compound & symmetry & case & functional & remark & result \\
\hline
vapor-phase conversion of Mo(CO)5 into MoHCl(CO)5 via HCl oxidative addition & - & - & CCSD(T)//ωB97X-D3(BJ) & the same calculation in ωB97M-V missed its lab check on activation energies; part of the path wasn't followed, so the barrier may be higher; its basis overbinds saddles with such heavy atoms, so the barrier is probably too low & enthalpy of activation at 298 K (singlet pathway, from separated reactants) -14.9 kJ mol⁻¹ \\
α-cristobalite SiO2(101) with 4.9 Si-H per nm² & - & etch step (*O)3SiH + H2O(g) → (*O)3Si(OH) + H2(g) (H2O replacing H), periodic slab with a lateral area of 1.63 nm² & HSE06-D3(BJ)//r²SCAN+rVV10 & - & E_LUMO of the reacted slab (E_vac = 0, any gas product removed) -0.71 eV \\
P42/nmc tetragonal ZrO2, Sr on 3.12% of cation sites, compensating O vacancies on 1.56% of O sites & - & 0% biaxial strain relative to the polar phase's (111) plane, lowest-energy orientation for this phase, one Zr31SrO63 SQS cell & r²SCAN+rVV10 & - & Z*(Sr), mean 2.60 e; Z*(Zr), mean 5.42 e; Z*(O), mean -2.71 e \\
amorphous In-Zn mixed oxide with a molar In-to-Zn ratio of 1:2 & - & Zn atom (neighbours O at 1.96, 1.99, 2.01 and 2.09 Å; nearest metal Zn at 3.03 Å), no defects, quench #1 & r²SCAN ΔSCF & not checked against measurements; a learned potential made the glass & ΔE_B(Zn 2p) with respect to the pristine-film Zn average 0.08 eV \\
B2 LuMg & Pm-3m & r2SCAN structure & HSE06 + Boltzmann transport with a constant mean free path & the same calculation in r2SCAN missed its lab check; the mean Hall coefficient's sign depends on the scattering that is assumed & low-field Hall coefficient R_0 at T = 295 K -0.117 ×10⁻¹⁰ m³/C \\
gaseous SiH2MeCl⁺ & - & doublet, cation of: chloro(methyl)silane & ωB97X-D3(BJ) & - & net Hirshfeld charge on the Si atom 0.55 e; Hirshfeld charge on each terminal H atom bonded to the central Si 0.01 e; Hirshfeld fragment charge of the CH3 ligand 0.36 e; net Hirshfeld charge on the Cl atom 0.08 e; integrated spin density on the Si atom (Hirshfeld partitioning) 0.20; spin population (Hirshfeld) of each terminal hydrogen attached to the central silicon 0.03 \\
ZrO2(001) (monoclinic, fluorinated, bridging F: 7.5 nm⁻²) & - & surface Zr atom (bonded to 5 O and 2 F; 1.4 Å below the surface's top heavy atom; one of 4 alike) & HSE06 ΔSCF on r²SCAN+rVV10 geometries & its lab check passed, but had no case like this; less sure for a transition metal in a compound & ΔBE(Zr 3d5/2) vs. the substrate peak 0.33 eV \\
4H-SiC with SiO2 films on its polar faces (model 2) & - & O atom (bonded to 1 C at 1.46 Å and 1 Si at 1.63 Å with an angle of 128°; 0.7 Å into the amorphous SiO2 from the interface at the C face (000-1) of 4H-SiC) in a stack & HSE06 hybrid DFT & one small model of the interface & ground-state intrinsic atomic orbital (IAO) charge on the oxygen atom -0.67 e \\
gaseous Nb(NH2)2⁻ & - & triplet, anion of: diamidoniobium & PBE0-D3(BJ)//ωB97X-D3(BJ) & - & electronic energy difference E(quintet) − E(triplet) 0.05 eV \\
gas-phase electron–CF3COOH collision process yielding the CF2C(O)OH⁺ fragment ion, a neutral F atom and 2 free electrons & - & parent molecule: trifluoroacetic acid & ωB97M-V//ωB97X-D3(BJ) & - & thermochemical threshold E_th(0 K) 13.88 eV \\
an isolated pair of neutral Be and Zn atoms & - & lowest electronic state found & scalar-relativistic r²SCAN & - & HOMO level at 0.35 Å separation -6.44 eV; HOMO level at 0.4 Å separation -6.32 eV; HOMO level at 0.45 Å separation -6.21 eV; HOMO level at 0.5 Å separation -6.14 eV; HOMO level at 0.6 Å separation -5.70 eV; HOMO level at 0.7 Å separation -5.28 eV \\
zinc-blende GaSb & - & substitutional phosphorus impurity at the gallium site (P_Ga) & DD-RSH-CAM & an unsure finite-size correction & ZPL of the conduction-band-to-defect transition (initial charge state +1) 0.56 eV \\
KGa & Pnma & r²SCAN geometry, b < c < a setting & r²SCAN + spin-orbit coupling & - & product of bulk resistivity and electron mean free path for current along a, with constant mean free path 469 ×10⁻¹⁶ Ω m²; ρλ along the b axis at constant λ 19.6 ×10⁻¹⁶ Ω m²; resistivity–mean free path product for transport along c, constant-λ approximation 415 ×10⁻¹⁶ Ω m²; product of bulk resistivity and electron mean free path ρ_0λ (constant λ, conductivity averaged over directions) 54.0 ×10⁻¹⁶ Ω m² \\
a-InGaZnO (In:Ga:Zn = 2:1:3) & - & Ga atom (bonded to 5 O at 1.87 to 2.08 Å), no defects, quench #1 & r2SCAN meta-GGA & such values missed their lab check; a learned potential made the glass & ⁷¹Ga quadrupolar coupling constant C_Q -10.7 MHz; quadrupolar asymmetry 0.57 \\
isolated F⁰–Re⁰ atom pair & - & lowest electronic state found, head-on collision, vs. center-of-mass energy & scalar-relativistic CCSD(T) & not checked against measurements & minimum internuclear distance at a collision energy of 300 eV 0.695 Å; minimum internuclear distance at a collision energy of 1000 eV 0.4973 Å; minimum internuclear distance at a collision energy of 3000 eV 0.3396 Å \\
glassy In2O3 & - & In atom (bonded to 5 O at 2.08 to 2.21 Å) (the 3rd highest in coupling of 3 such), no defects, quench #1 & HSE06 on r²SCAN geometries & such values missed their lab check, which had only other elements; a learned potential made the glass & C_Q(¹¹⁵In) -200 MHz \\
NiSi & Pnma & freestanding 1.17 nm (010) film, thickness: 7 atomic layers, adsorbate: N (ordered, top side only), coverage: 3.5 atoms/nm² & r2SCAN meta-GGA & - & N(E_F) per atom of the conductor 0.261 states/(eV atom) \\
antipolar o-HfO2 (010) film (Pbca, freestanding, 6 cation layers thick) & - & +1.5% biaxially strained bare slab, indexed to a 10.0 × 5.2 × 5.0 Å cell & r²SCAN+rVV10 & not checked against measurements; the k-mesh can miss a band edge & electron affinity E_vac − E_C (bulk E_C, avg. of both faces) 3.78 eV \\
SiO2 on Si(001) (model 2) & - & Si dangling bond (backed by three Si, a centre of the Pb family) near the interface, 1.1 Å into the Si from interface 1, Fermi level at the VBM of Si, against H2 molecules & HISS & one site in one model; not checked against measurements & formation energy of the charge state +1 defect from the hydrogen-passivated site 1.15 eV; formation energy of the charge state 0 defect from the hydrogen-passivated site 1.15 eV; formation energy of the charge state -1 defect from the hydrogen-passivated site 2.46 eV \\
SF4 adsorbed on amorphous Al2O3 with 7.2 OH per nm² & - & coverage 0.90 per nm², intact & r²SCAN+rVV10 & partly dissociated, with a bond stretched by over 18%; one small patch, and a learned potential made the glass; the surface is metastable, as it has a lower form; at best metastable, as a reacted form is lower in r2SCAN+rVV10 & net QTAIM charge of the adsorbate -0.09 e; adsorbate-induced shift of the vacuum level -0.51 eV \\
the gas-phase dissociation BeI2⁻ → BeI⁻ + I & - & - & ωB97M-V//ωB97X-D3(BJ) & not checked against measurements & ΔE of dissociation at 0 K 3.13 eV \\
gaseous NiCpF & - & name: (cyclopentadienyl)fluoronickel & ωB97M-V//ωB97X-D3(BJ) & spin-contaminated & C(2p) character of the hole left by vertical ionisation 85 %; Ni(3d) character of the hole left by vertical ionisation 11 %; RMS radius of the orbital vacated by vertical ionization 1.8 Å \\
gaseous SMe & - & name: methanethiyl radical & ωB97M-V//ωB97X-D3(BJ) & - & S(3p) character of the hole left by vertical ionisation 93 %; H(1s) character of the hole left by vertical ionisation 6 %; RMS radius of the orbital vacated by vertical ionization 1.4 Å \\
gaseous SnMeBr2 & - & name: dibromo(methyl)tin & ωB97M-V without VV10//ωB97X-D3(BJ) & - & permanent dipole moment 3.12 D \\
Al(N(CH3)2)F on the Al/Ir-terminated IrAl(110) surface & - & - & optB88-vdW//rev-vdW-DF2 & the same calculation in rev-vdW-DF2 missed its lab check & formation energy E_f with respect to solid aluminum and gaseous CH4, NH3, HF and H2 -2.51 eV \\
reaction MoCp(CO)2(NO)(g) + 5 H2O2(g) → Mo(s) + 6 CO2(g) + CO(g) + 15/2 H2(g) + 1/2 N2(g) & - & - & ωB97M-V with measured sublimation enthalpies & this method missed its lab check & reaction enthalpy at 298 K -16.64 eV \\
the gas-phase dissociative electron attachment e⁻ + MoF2(NH2) → MoF2⁻ + NH2 & - & - & ωB97M-V//ωB97X-D3(BJ) & not checked against measurements; a ground state's spin is unsure & thermochemical threshold E_th(0 K) 2.46 eV \\
interstitial H in amorphous InGaZnO4 (cooled at 270 K/ps) & - & 168-atom sample no. 2 & r²SCAN + transition-state theory & a learned potential made the glass; the activation energy is too high, to judge by measurements & log10 of the defect diffusion coefficient in cm²/s for charge state +1 at 100 °C -21.4; log10 of the defect diffusion coefficient in cm²/s for charge state +1 at 200 °C -17.1; log10 of the defect diffusion coefficient in cm²/s for charge state +1 at 300 °C -14.4; log10 of the defect diffusion coefficient in cm²/s for charge state +1 at 400 °C -12.4 \\
wurtzite Al0.67Sc0.33N with 8.33% Ga on the cation sublattice & - & (0001) monodomain film, in-plane biaxial strain -2%, a single quasi-random Al28Sc16Ga4N48 configuration & r²SCAN+rVV10 & this method missed its lab check & d33,f along the film normal 6.53 pm/V \\
clean (110) surface of tungsten & - & reaction HfCp(NMe2)3 → C11H22HfN3* + H* (by C-H scission; HfCp(NMe2)3 = (cyclopentadienyl)tris(dimethylamido)hafnium) at a full inhibitor layer of butyl(dimethylamino)dimethylsilane (bound by SiMe2(nBu)(NMe2) → SiC8H20N* + ½ H2; 2.0 per nm²), 1.48 nm² periodic slab, gas held at 10 Pa & transition-state theory on r²SCAN+rVV10 & not checked against measurements; a product has no bond to the surface, and might desorb; assumes that the H is carried off; with estimated vibrations & log10(r_net / s⁻¹) per site at 150 °C, competing reactions neglected -13.4; log10(r_net / s⁻¹) per site at 250 °C, competing reactions neglected -12.2; log10(r_net / s⁻¹) per site at 350 °C, competing reactions neglected -11.4 \\
clean (110) surface of InP & - & O atom (bonded to P and In of the surface; one of 2 alike) of reacted O3 (split into 3 × O (on In and P)), adsorbed at an areal density of 0.68/nm² & r²SCAN ΔSCF on r²SCAN+rVV10 geometries & its lab check passed, but had no case like this; other products may be lower & O 1s core-electron binding energy (CEBE) from the adsorbate-free substrate's vacuum level on a scale anchored to one measured line 535.58 eV \\
a-InGaZnO (In:Ga:Zn = 10:1:1) & - & In atom (bonded to 5 O; 2.81 Å from the defect) at interstitial H (charge -1; as a hydroxyl; nearest metals In at 2.6 Å, In at 2.6 Å, In at 2.8 Å, In at 2.9 Å and In at 3.0 Å) & r2SCAN meta-GGA & such values missed their lab check, which had only other elements; a learned potential made the glass; it may ionize in a larger cell; metals trap two of the electrons, and in HSE06 such forms are almost never as stable as charge +1; includes a lasting rearrangement of the glass & C_Q(¹¹⁵In) 158 MHz; quadrupolar asymmetry 0.76 \\